- uncovered (110) face of tungsten, surface W atom (bonded to H and 10 W; level with the adsorbate-free surface's top heavy atom; one of 2 alike) beside the adsorbed product of the step Et* → CH2=CH2* + H* (earlier: Et is adsorbed alone), areal coverage of 0.88 per square nanometer: PBEsol ΔSCF on r²SCAN+rVV10 geometries (remark: its lab check passed, but had no case like this; the product may have lower forms) W 4f7/2 binding energy (referenced to the Fermi level, calibrated to one measured line) 31.20 eV, ΔE_B(W 4f7/2) relative to the substrate line -0.20 eV